At the rev-vdW-DF2 level, solid Mo(C5H12N2S)2(CO)4 (C5H12N2S has SMILES CN(C)C(=S)N(C)C) (molecular solid crystallizing in P-1, primitive cell containing 2 formula units) (remark: this method missed its lab check on differences between like compounds; this functional's sublimation energies depend on the pseudopotentials) shows a static sublimation energy (no vibrations) of 177.8 kJ/mol, a sublimation enthalpy at 298 K (estimated as the static energy minus 2RT) of 172.8 kJ/mol, an energy to separate the crystal into unrelaxed molecules of 188.7 kJ/mol and an energy change of a free molecule on relaxing from its shape in the crystal of -11.0 kJ/mol.
According to PBEsol ΔSCF on r2SCAN+rVV10 geometries, a surface O atom (bonded to 3 Mo, and to W of the adsorbate; 0.1 Å above the adsorbate-free surface's top heavy atom; one of 2 alike) beside the adsorbed product of the step WF6 → WF5* + F* on Mo(110), with half a layer of O in threefold hollows (2×1) (coverage 0.89 per nm²) (remark: its lab check passed, but had no case like this; the product may have lower forms) has a core-level O 1s binding energy (from the Fermi level, calibrated to one measured line) of 531.27 eV.
At the B2GP-PLYP-D3(BJ)//ωB97X-D3(BJ) level, gaseous Te(OH) (name: hydroxotellurium) (remark: not checked against measurements) shows a vertical ionization energy of 8.61 eV, an adiabatic ionization energy of 8.54 eV, a vertical electron affinity of 1.58 eV, an adiabatic electron affinity of 1.74 eV and an anion vertical detachment energy of 1.78 eV.
According to optB88-vdW//rev-vdW-DF2, the reaction cyclo[C(CH2CH3)CH2CH2CH2CH2]* → cyclo[C(CH2CH3)CH2CH2CH2CH]* + H* on Si-terminated IrSi(011) (axes b < a < c) (remark: the same calculation in rev-vdW-DF2 missed its lab check) has an activation barrier from the adsorbed reactant of 1.03 eV.
At the optB88-vdW on rev-vdW-DF2 geometries level, an ordered monolayer of the phosphonic acid C11H25O4P (R-PO(OH)2 → RPO3H* + ½ H2, R = 11-hydroxyundecyl) on bare Co(0001) substrate (4.76 × 10¹⁴ molecules/cm², 1 per cell) (remark: not checked against measurements; noisy by about 0.05 eV) shows a work function of the uncoated surface of 5.24 eV.
At the ωB97M-V/SMD//B3LYP-D4 level, the tin silicate model compound Si(OH)3-OSn(OH)3 undergoing H3PO4-facilitated Si–O hydrolysis in water (associative pathway, 3 additional explicit waters, etchant concentration 1 mol/L) (remark: this method missed its lab check; includes the metal's uptake of water; the metal may hold too few waters; forms with a further bridge, which can be much lower, were left out) shows a Gibbs energy of the fourth transition state relative to the separated reactants (Si-O breaks, 25 °C) of 8.1 kJ/mol and a Gibbs energy of the product complex relative to the separated reactants (25 °C) of -56.1 kJ/mol.
At the HSE06 (relaxed in HSE06) level, an O vacancy in amorphous In-Ga oxide (In:Ga = 1:5) (mean over samples, Fermi level at the conduction band minimum, against ½O2) (remark: a learned potential made the glass; not checked against measurements) shows a lowest formation energy plus long-range migration barrier (charge +2) of 4.47 eV.
According to RPBE on rescaled PBEsol geometries, a foreign Mo atom on the (0001) crystal face of Ru (ruthenium) [P63/mmc] (close-packed B step with a triangular microfacet, on unreconstructed stepped (01-19) with terraces averaging 10.5 Å wide between alternating A- and B-type steps, one Mo every 8.1 Å along the step) (remark: not checked against measurements) has a binding energy to the step (from its best terrace site to its best step site, positive if it gathers at steps) of 0.19 eV, a change in the step energy per length (on moving the Mo from the terrace to the step) of -23 meV/Å, a log10 of the ratio of its best step site's occupancy to its best terrace site's (dilute Boltzmann estimate at 25 °C) of 3.2, a log10 of the ratio of its best step site's occupancy to its best terrace site's (dilute Boltzmann estimate at 200 °C) of 2.0 and a log10 of the ratio of its best step site's occupancy to its best terrace site's (dilute Boltzmann estimate at 400 °C) of 1.4.